Crystal & Symmetry & Case & Functional & Remark & Result \\
\hline
a-HfO$_{2}$ (6.7 OH/nm²) & - & reaction O-H* + Hf(MeCp)2Me2 → O-Hf(MeCp)2Me* + CH4 (Hf(MeCp)2Me2 = dimethylbis(methylcyclopentadienyl)hafnium) at a full inhibitor layer of aniline (bound by aniline + OH* → C6H6N* + H2O; 4.2 per nm²), A = 1.19 nm² per cell & HSE06-D3(BJ)//r2SCAN+rVV10 & not checked against measurements; crowded by its periodic images; from a constrained structure, not a true saddle; one patch of a glass that a learned potential made & activation barrier (from the adsorbed state) 5.22 eV \\
the reaction Al(acac)Cl2* → Al(acac)Cl* + Cl* on Al/Ir-terminated IrAl(110) & - & acac: acetylacetonate & harmonic transition-state theory on RPBE//rev-vdW-DF2 & - & log10 of the backward rate constant in s⁻¹ (300 °C, per site at unit coverages) 6.0; log10 of the reaction probability per collision from the gas (300 °C) -16.2 \\
zinc blende indium phosphide & - & copper interstitial defect & r2SCAN+rVV10 with HSE06 band edges & a lower state may be missing & highest stable charge 1 e; lowest stable charge 0.00 e \\
appearance of F⁺ from gaseous NbOF$_{2}$ under electron impact (co-products: NbOF + 2 e⁻) & - & - & PBE0-D3(BJ)//ωB97X-D3(BJ) & not checked against measurements & thermochemical threshold energy at 0 K 23.65 eV \\
HNEt2 adsorbed on Ru(0001), with a full layer of H in fcc hollows & - & molecularly adsorbed at 0.99 per nm² & rev-vdW-DF2 & not checked against measurements & adsorption energy (negative if bound) -0.54 eV \\
isolated Hf atom on free-standing Stone-Wales-defected graphene & - & - & HSE06+rVV10 on r2SCAN+rVV10 geometries & the same calculation in r2SCAN+rVV10 missed its lab check & binding energy (at its deepest site, against the free atom, positive if bound) 3.76 eV; energy relative to the free atom (at the transition state for passing through) 0.00 eV; energy relative to an adatom on the pristine sheet (at its deepest site) -2.13 eV; energy relative to an adatom on the pristine sheet (at the transition state for passing through) 1.62 eV \\
Rh (rhodium metal) & Fm-3m & Rh-site Pd at the energy barrier top for 1/6[11-2] shear on (111) & RPBE on r2SCAN geometries & not checked against measurements & segregation energy (on the site nearest the fault plane, negative if bound) -0.102 eV \\
gas-phase reaction Mg(nPr)Cl → MgCl + nPr & - & - & r2SCAN-D4//PBE0-D3(BJ) & not checked against measurements & bond dissociation enthalpy at 298 K 214.5 kJ/mol \\
gaseous RhClBr2 & - & name: dibromochlororhodium & ωB97M-V//ωB97X-D3(BJ) & a ground state's spin is unsure & Rh 4d share of the extra electron's orbital in the relaxed anion 72 %; Br 4p share of the extra electron's orbital in the relaxed anion 20 %; Cl 3p share of the extra electron's orbital in the relaxed anion 8 %; root-mean-square radius of the extra electron's orbital in the relaxed anion 1.6 Å \\
β-phase Si$_{3}$N$_{4}$ (0001) surface with areal densities of 6.0 NH$_{2}$/nm² and 6.0 NH/nm² & - & band of the twist of NH2 bonded to two Si (mixed with the Mo-N stretch of N bonded to Mo and Si; one mode per cell) at the reacting site before the step N-MoF5* + N2H4 → N-MoF4(NHNH2)* + HF (earlier: MoF6 binds at N-H and loses F as HF; one surface proton had also moved), in-plane cell area of 1.5 nm² & PBEsol & such values missed their lab check in r2SCAN+rVV10 & harmonic wavenumber 1130 cm-1 \\
polar dissociation of an isolated TaCl$_{4}$(O$_{2}$CH) molecule to TaCl$_{3}$(O$_{2}$CH)⁺ and Cl⁻ by electron impact & - & - & PBE0-D3(BJ)//ωB97X-D3(BJ) & not checked against measurements & thermochemical threshold energy at 0 K 7.31 eV \\
Cl adatom on a freestanding InSe monolayer & - & - & rev-vdW-DF2 & not checked against measurements & binding energy of the free neutral atom to the sheet (positive if bound) 1.50 eV \\